baddeleyite-type hafnium(IV) oxide, Ca substituting for Hf adjacent to Ba substituting for Hf (CaHf–BaHf); HSE06 (remark: the host may rearrange around Ba_Hf–Ca_Hf(0); the host may rearrange around Ba_Hf(0); the host may rearrange around Ca_Hf(0)); binding energy (positive if they attract) (between neutral defects): 1.70 eV